Calculated properties

Within DFT-HSE06, triclinic Na<sub>2</sub>AgAuPb<sub>2</sub>Se<sub>4</sub> (P-1, No. 2) is found to have a volume per atom of 28.0 Å³ per atom. tetragonal Ta<sub>3</sub>Pd<sub>2</sub> (I4/mmm, No. 139) was studied in DFT-r2SCAN, where its volume per atom equals 16.8 Å³ per atom. Within DFT-PBEsol, hexagonal UPtIn (P-62m, No. 189) is found to have a volume per atom of 20.9 Å³ per atom. tetragonal Ca<sub>2</sub>CuAgCoO<sub>2</sub>S<sub>2</sub> (I-4m2, No. 119) was studied in DFT-PBEsol, where its volume per atom equals 14.4 Å³ per atom. Within DFT-r2SCAN, cubic AlVO<sub>4</sub> (Fd-3m, No. 227) is found to have a volume per atom of 10.9 Å³ per atom. Within DFT-HSE06, monoclinic BaCuBSe<sub>3</sub> (C2/m, No. 12) is found to have a volume per atom of 25.5 Å³ per atom. Within DFT-HSE06, monoclinic CsLiPbSe<sub>2</sub> (C2/m, No. 12) is found to have a volume per atom of 35.6 Å³ per atom. La4PdPS2 (P2/m) was studied in DFT-PBEsol, where its volume per atom equals 25.7 Å³ per atom. monoclinic HgGePAs (Cc, No. 9) was studied in DFT-PBEsol, where its volume per atom equals 23.7 Å³ per atom. Within PET-OMat-S+D3(BJ) (machine-learned potential), triclinic Bi<sub>2</sub>Sb<sub>4</sub>Se<sub>9</sub> (P-1, No. 2) is found to have a volume per atom of 27.1 Å³ per atom. Within DFT-PBEsol, monoclinic Zr<sub>2</sub>Ta<sub>2</sub>WC<sub>5</sub> (C2/m, No. 12) is found to have a volume per atom of 11.4 Å³ per atom. Within DFT-r2SCAN, tetragonal PtPd<sub>5</sub>As (P4/mmm, No. 123) is found to have a volume per atom of 15.7 Å³ per atom.